Simulation summary

YScO₃ (yttrium scandate) (space group Pnma); HSE03; calculated band gap E_g 5.99 eV [experimental value: YScO3 (phase not stated): band gap 5.8 eV (film, co-sputtered on Ge)]
cubic barium titanate (space group Pm3̄m), +1% strain applied along the [001] axis; DFT-HSE06; calculated band gap E_g 3.17 eV [experimental value: unstrained BaTiO3 (Pm-3m): band gap 3.41 eV (thermal gap from high-temperature equilibrium conductivity (above 600 C), conductivity minimum vs PO2)]